Computed values

Al₂Cu₃Ti (P6₃/mmc), neutral vacancy on the Al sublattice (VAl), 48-atom supercell by HISS => N(E) within ~0.4 eV of EF 0.362 states/eV per atom
Fe₆Ge₆Zr(101̄1) surface (P6/mmm), slab thickness = 3.8 Å by DFT-PBEsol (remark: not the ground state) => work function φ 4.6 eV
TaNbRu4Rh2 (Pmm2), neutral Nb vacancy, 32-atom cell, from the pure elements by MS-B86bl (remark: doubtful: it includes the strain energy of another functional's geometry) => formation energy 5.0 eV
Pb2SeTe (C2/m), (010) surface, 11.1 Å film by BEEF-vdW => electron affinity (EA) 4.5 eV
ordered LaCuGe₀.₅Sn₀.₅ (P6̄m2), neutral Ge-on-Sn antisite (GeSn), 24-atom supercell by DFT (r2SCAN) => N(E) within ~0.4 eV of EF 0.399 states/eV per atom
fluorite-type nickel disilicide by DFT (LDA) => N(E) within ~0.4 eV of EF 0.329 states/eV per atom
C₅HfTa₂V₂ (R3m), N-for-C substitution (N_C) (next to 3 Hf and 3 Ta), 1 out of 20 by DFT (r2SCAN) => N(E) within ~0.4 eV of EF 0.377 states/eV per atom
chromium titanium aluminum carbide (TiCr₂AlC₂) (P6₃/mmc) by PBEsol+DMFT => long-time d-shell moment in the paramagnet (maximum over sites) 0.785 μ_B, maximum instantaneous local moment of a d shell 2.075 μ_B
Sn2ZrF8 (C2/m) by rev-vdW-DF2 => theoretical density 4.180 g/cm3, nearest-neighbor distance averaged over all atoms 2.076 angstrom, a 10.24 angstrom, b lattice parameter 7.655 angstrom, unit cell dimension c 5.123 angstrom, interaxial angle β in the conventional cell 108.0 deg
FePt3Cu2 (Cmmm), (010) surface, 11.7 Å film by hybrid DFT (HSE06) => theoretical electronic band gap 0.0 eV
C15 TaV₂, Nb-for-vanadium substitution (Nb_V), 1 out of 16 by WC (remark: doubtful: it includes the strain energy of another functional's geometry) => substitution energy 0.4 eV
S₃Se₂TeZn₆ (P3m1), Li-for-Zn substitution (LiZn) (site 4 of 6), 1 out of 18 by hybrid DFT (HSE06) => theoretical largest eigenvalue gap in the neighborhood of the Fermi level 1.590 eV, theoretical energy separation between the highest filled and lowest empty states 0.000 eV